Al2Se3 (space group Cc), (010) surface, 6.7 Å film; DFT (r2SCAN); average nearest-neighbor distance ⟨d_NN⟩ 2.386 Å; separation of the film's two opposite outermost atomic planes 4.134 Å; shortest interatomic distance 2.359 Å
SnHfS2Se2 (space group Pm), sheet, 2-layer slab; PBE+D3(BJ); average nearest-neighbor distance ⟨d_NN⟩ 2.592 Å; thickness between the outermost atoms 9.238 Å; mean interlayer distance 6.014 Å
PtTe (space group R-3m), sheet, number of layers: 1; rev-vdW-DF2; N(E) within ~0.2 eV of E_F 0.610 states/eV per atom
MoWTe4 (space group Pmma), sheet, 3-layer slab; HSE06@PBE; CBM depth below vacuum 3.50 eV
osbornite (titanium nitride); WC; N(E) within ~0.2 eV of E_F 0.416 states/eV per atom; mean Fermi speed 7.157 10⁵ m/s
PbSi3 (space group R3m), As substituting for Si (next to 3 Pb and 1 Si), 16.7% As; DFT-PBE; N(E) within ~0.4 eV of E_F 0.383 states/eV per atom
Sb4SSe2Te3 (space group Cm), sheet, number of layers: 1; HSE06@PBE; computed electronic band gap 1.04 eV
B19 MoIr (space group Pmma), (001) surface, 9.6 Å film; vdW-DF-cx; N(E) within ~0.2 eV of E_F 0.955 states/eV per atom
TaVTe4 (space group P2/m); MS2; N(E) within ~0.2 eV of E_F 0.426 states/eV per atom; DOS spin polarization near E_F 9.08 %; largest local magnetic moment (spin contribution) 1.548 μB
BiAgO2(010) (space group C2/m), d_slab = 7.1 Å; DFT (LDA); ionization energy 5.17 eV
PbSn4GeTe6 (space group C2/m); DFT (r2SCAN); density 6.612 g/cc; average nearest-neighbor distance ⟨d_NN⟩ 3.112 Å; cell length a 23.20 Å; b-axis lattice constant 4.477 Å; unit-cell edge length c 7.796 Å; lattice angle β of the conventional cell 109.4 degrees
perovskite potassium nickel trifluoride; optB86b-vdW+U; largest local magnetic moment (spin contribution) 1.868 μB; vs experiment: ordered moment 1.9 μB (perovskite, for Ni, neutron diffraction)